Ga2 O4 Sr1 (space group P2$_1$); DFT (r2SCAN); m$_e$*: 0.38 m₀
Al2 Ba2 O7 Pb2 (space group P$\bar{3}$m1); DFT (r2SCAN); m$_e$*: 0.55 m₀
P2 Se6 Zn2 (space group P$\bar{3}$1c); r²SCAN+rVV10; m$_e$*: 0.21 m₀
Br1 Cl1 Sc2 Se2 (space group Pmm2); DFT (r2SCAN); m$_e$*: 1.37 m₀